| Compound | Symmetry | Functional | Result |
|---|---|---|---|
| Cs6I3Br2F | C2/m, no. 12 | r²SCAN+rVV10 | ⟨V_Bader⟩(Cs) 40.6 Å3; ⟨V_Bader⟩(I) 61.9 Å3; ⟨V_Bader⟩(Br) 47.5 Å3; ⟨V_Bader⟩(F) 21.6 Å3 |
| Sc4Ru2In5 | P2/m | DFT-r2SCAN | ⟨V_Bader⟩(Sc) 11.9 Å3; ⟨V_Bader⟩(Ru) 23.5 Å3; ⟨V_Bader⟩(In) 27.6 Å3 |
| Zn2Pt4MgGe | P4/mmm, no. 123 | DFT-r2SCAN | ⟨V_Bader⟩(Mg) 5.1 Å3; ⟨V_Bader⟩(Pt) 19.7 Å3; ⟨V_Bader⟩(Zn) 10.8 Å3; ⟨V_Bader⟩(Ge) 12.0 Å3 |
| ReNaF8 | P4/nmm, no. 129 | DFT-r2SCAN | ⟨V_Bader⟩(Na) 10.5 Å3; ⟨V_Bader⟩(Re) 7.5 Å3; ⟨V_Bader⟩(F) 12.8 Å3 |
| ordered Cs0.5Na0.5GeCl3 | C2/c, no. 15 | r²SCAN+rVV10 | ⟨V_Bader⟩(Cs) 38.6 Å3; ⟨V_Bader⟩(Na) 10.4 Å3; ⟨V_Bader⟩(Ge) 22.0 Å3; ⟨V_Bader⟩(Cl) 33.5 Å3 |
| AuTcP2O8 | P-1, no. 2 | DFT-r2SCAN | ⟨V_Bader⟩(Au) 22.5 Å3; ⟨V_Bader⟩(Tc) 10.4 Å3; ⟨V_Bader⟩(P) 2.8 Å3; ⟨V_Bader⟩(O) 14.4 Å3 |
| L12-ordered AgCu3 | - | DFT-r2SCAN | ⟨V_Bader⟩(Cu) 12.1 Å3; ⟨V_Bader⟩(Ag) 15.6 Å3 |
| RuMoV | P4/nmm, no. 129 | DFT-r2SCAN | ⟨V_Bader⟩(V) 9.7 Å3; ⟨V_Bader⟩(Mo) 15.8 Å3; ⟨V_Bader⟩(Ru) 17.1 Å3 |
| C2H5FeN2O2S | P21/c, no. 14 | r²SCAN+rVV10 | ⟨V_Bader⟩(Fe) 10.8 Å3; ⟨V_Bader⟩(C) 9.4 Å3; ⟨V_Bader⟩(O) 16.3 Å3; ⟨V_Bader⟩(N) 12.5 Å3; ⟨V_Bader⟩(H) 6.5 Å3; ⟨V_Bader⟩(S) 25.0 Å3 |
| C18H24CuN6O6 | P-1 | r²SCAN+rVV10 | ⟨V_Bader⟩(N) 14.4 Å3; ⟨V_Bader⟩(H) 4.8 Å3; ⟨V_Bader⟩(Cu) 12.2 Å3; ⟨V_Bader⟩(C) 8.8 Å3; ⟨V_Bader⟩(O) 17.8 Å3 |
| InTl3Rb2Cl6 | C2/m, no. 12 | r²SCAN+rVV10 | ⟨V_Bader⟩(Rb) 28.0 Å3; ⟨V_Bader⟩(Tl) 32.8 Å3; ⟨V_Bader⟩(In) 31.8 Å3; ⟨V_Bader⟩(Cl) 34.9 Å3 |
| BiIn2Te | R-3m, no. 166 | r²SCAN+rVV10 | ⟨V_Bader⟩(In) 23.8 Å3; ⟨V_Bader⟩(Bi) 34.8 Å3; ⟨V_Bader⟩(Te) 36.7 Å3 |